[r²SCAN] low-density amorphous InGaZnO4 (5.53 g/cm³), 12 O atoms (those within 4 Å of the defect) at an O vacancy holding one H (charge +1; as H on metal; the missing O was bonded to 2 In and 1 Ga; nearest metals In at 2.0 Å, In at 2.2 Å, Ga at 2.9 Å, Ga at 3.1 Å and Zn at 3.2 Å) (remark: not checked against measurements; a learned potential made the glass; without the cell's charged background, about 0.2 eV higher per unit of positive charge): mean initial-state ΔEB(O 1s) relative to the same atoms with no defect = 0.00 eV